Computed values

At the DFT (r2SCAN) level, Pd6PtZn [Fm-3m, cubic] shows an ε2^inter(3 eV) of 9.6 and an ε2^inter(5 eV) of 5.3. According to DFT (r2SCAN), Ba3BiRh2O9 [P-3m1, trigonal] has a 5p orbital population per Ba atom (occupied states) of 5.9, an EF-referenced center of mass of the occupied Ba 5p partial DOS of -11.65 eV, a 6s orbital population per Bi atom (occupied states) of 1.5, an EF-referenced center of mass of the occupied Bi 6s partial DOS of -8.37 eV, a 6p orbital population per Bi atom (occupied states) of 1.2 and an EF-referenced center of mass of the occupied Bi 6p partial DOS of -5.27 eV. According to DFT (r2SCAN), V7Ni6 [R-3m] has a mean Bader effective charge QB of V of 0.70 e and a mean Bader effective charge QB of Ni of -0.82 e. At the r2SCAN+rVV10 level, MgBeTe2 [Pmn21, orthorhombic] shows an effective mass of electrons of 0.38 mₑ. According to DFT (r2SCAN), Sr3Ga4Al7 [C2/m] has an optical dielectric constant (real part, 633 nm) of -1.9 and an imaginary dielectric function ε2(633 nm) of 30. According to DFT (r2SCAN), MgNiAu2 [P4/mmm] has an unscreened plasma energy of the conduction electrons of 5.19 eV, a lowest principal unscreened plasma frequency of 3.92 eV, a localized surface plasmon resonance quality factor −ε1/ε2 at 633 nm of 0.24, a fraction of incident sunlight absorbed by an opaque specimen of 35 %, a VLT (10 nm film) of 20 % and a hyperbolic spectral bandwidth Δ(ħω) of 0.00 eV. According to hybrid DFT (HSE06), C22H36N4O12 [P-1, triclinic] has a computed energy gap of 4.24 eV. According to r2SCAN+SOC, RbNaCeBr6 [P-31c] has a spin splitting of the valence band of 0.00 meV, a VB spin-splitting coefficient α of 0.00 eV Å, a magnitude of the conduction-band spin splitting of 0.00 meV and a spin-splitting coefficient αCB of 0.00 eV Å. According to DFT (r2SCAN), Ba2LaRuO6 [R-3, rhombohedral] has a D_calc of 6.46 g cm⁻³. At the DFT (r2SCAN) level, Sc2CuZn [P4/mmm, tetragonal] shows a ħω_p of 4.65 eV, an rms Fermi velocity ⟨v_F²⟩^(1/2) of 4.73 ×10⁵ m/s, a ρ0 × λ of 11.1 ×10⁻¹⁶ Ω m², a lowest free-carrier plasma energy of 4.16 eV, a max. plasma freq. of 4.87 eV and a ρλ along the most favorable axis of 10.2 ×10⁻¹⁶ Ω m². At the r2SCAN+rVV10 level, Y3ScSb2 [Immm, orthorhombic] shows an intensity reflection coefficient at 450 nm of 39 %, an intensity reflection coefficient at 550 nm of 33 %, an intensity reflection coefficient at 633 nm of 34 % and an intensity reflection coefficient at 650 nm of 34 %. At the DFT (r2SCAN) level, Y2PdCuAl4 [Amm2] shows an ε2^inter(3 eV) of 12 and an ε2^inter(5 eV) of 8.5.